| formula | space group | case | method | strain energy per atom [meV/atom] | direction-averaged in-plane stress σ_ip (positive for tension) [GPa] |
|---|---|---|---|---|---|
| Hf4AuGeC2 | P-6m2 | +3% biaxial strain in the (0001) plane, other dimensions held | PET-OMat-S (machine-learned potential) | 29.61 | 9.119 |